Simulation summary

compound; symmetry; method; result
gold iridium telluride AuIr₂Te₄; Fd3̄m, #227; r2SCAN+rVV10; "electrons per atom (filled shells, Au 5d) 9.7; band centre from the Fermi level (filled shells, Au 5d) -4.51 eV; electrons per atom (filled shells, Ir 5d) 8.0; band centre from the Fermi level (filled shells, Ir 5d) -2.93 eV; electrons per atom (filled shells, Te 5s) 1.8; band centre from the Fermi level (filled shells, Te 5s) -12.06 eV"
Y5Au2Si2; Cmce; DFT-r2SCAN; "electrons per atom (filled shells, Y 4d) 2.1; band centre from the Fermi level (filled shells, Y 4d) -2.05 eV; electrons per atom (filled shells, Au 5d) 9.5; band centre from the Fermi level (filled shells, Au 5d) -5.01 eV; electrons per atom (filled shells, Si 3p) 3.2; band centre from the Fermi level (filled shells, Si 3p) -2.39 eV"
IrLaAsO; P4/nmm, #129; DFT-r2SCAN; "electrons per atom (filled shells, As 4s) 1.6; band centre from the Fermi level (filled shells, As 4s) -12.51 eV; electrons per atom (filled shells, As 4p) 3.4; band centre from the Fermi level (filled shells, As 4p) -4.97 eV; electrons per atom (filled shells, O 2p) 4.7; band centre from the Fermi level (filled shells, O 2p) -4.46 eV"
CuGe₁₃Si₁₇P; Pm, #6; DFT-r2SCAN; "electrons per atom (filled shells, Cu 3d) 9.6; band centre from the Fermi level (filled shells, Cu 3d) -3.87 eV; electrons per atom (filled shells, Ge 4s) 1.3; band centre from the Fermi level (filled shells, Ge 4s) -9.70 eV; electrons per atom (filled shells, Ge 4p) 2.7; band centre from the Fermi level (filled shells, Ge 4p) -4.10 eV"
Pd₈GeSb₂; C2/m, #12; DFT-r2SCAN; "electrons per atom (filled shells, Sb 5s) 1.5; band centre from the Fermi level (filled shells, Sb 5s) -10.37 eV; electrons per atom (filled shells, Sb 5p) 3.2; band centre from the Fermi level (filled shells, Sb 5p) -4.53 eV"
manganese tin oxide MnSn₂O₆; P4₂/mnm, #136; r2SCAN+U; "electrons per atom (filled shells, Mn 3d) 4.7; band centre from the valence band top (filled shells, Mn 3d) -4.23 eV; electrons per atom (filled shells, Sn 5s) 0.6; band centre from the valence band top (filled shells, Sn 5s) -6.84 eV; electrons per atom (filled shells, Sn 5p) 0.8; band centre from the valence band top (filled shells, Sn 5p) -4.26 eV"
half-Heusler HfPdSn; F-43m; DFT-r2SCAN; "electrons per atom (filled shells, Hf 5d) 2.9; band centre from the valence band top (filled shells, Hf 5d) -2.36 eV; electrons per atom (filled shells, Pd 4d) 9.1; band centre from the valence band top (filled shells, Pd 4d) -4.18 eV; electrons per atom (filled shells, Sn 5s) 1.3; band centre from the valence band top (filled shells, Sn 5s) -7.81 eV"
nickel cobalt oxide NiCoO₃; P1̄, #2; r2SCAN+U; "electrons per atom (filled shells, Ni 3d) 8.2; band centre from the valence band top (filled shells, Ni 3d) -2.91 eV; electrons per atom (filled shells, Co 3d) 6.9; band centre from the valence band top (filled shells, Co 3d) -3.66 eV; electrons per atom (filled shells, O 2p) 5.0; band centre from the valence band top (filled shells, O 2p) -3.60 eV"